Calculated properties

r²SCAN run on SnSi3 (space group Pm), Sb substituting for Sn (site 3 of 3), 1 in 6 finished: density of states within about 0.4 eV of the Fermi energy = 0.195 states/eV per atom
GGA-PBEsol run on intermetallic Ag4Al5 (space group P-1, #2), substitutional Pd on the Ag site (site 1 of 2), substitution level 1/16 finished: density of states within about 0.4 eV of the Fermi energy = 0.321 states/eV per atom